{"compound": "monoclinic Gd1 Se4 Si1 Tl1", "space_group": "P2_1", "method": "r2SCAN+rVV10", "EFG V_zz (Tl) [×10²¹ V/m²]": 7.19, "Tl quadrupolar asymmetry parameter η_Q": 0.61, "EFG V_zz (Gd) [×10²¹ V/m²]": -6.91, "Gd quadrupolar asymmetry parameter η_Q": 0.78, "magnitude of e²qQ/h at the Gd site [MHz]": 212, "position of the highest-frequency peak in the gadolinium NQR spectrum [MHz]": 116}
{"compound": "SrSe2", "space_group": "I4/mcm", "method": "r2SCAN+rVV10", "elastic modulus c11 [GPa]": 78.8, "elastic modulus c12 [GPa]": 49.7, "elastic modulus c13 [GPa]": 23.4, "elastic modulus c33 [GPa]": 79.5, "elastic modulus c44 [GPa]": 27.1, "elastic modulus c66 [GPa]": 53.2}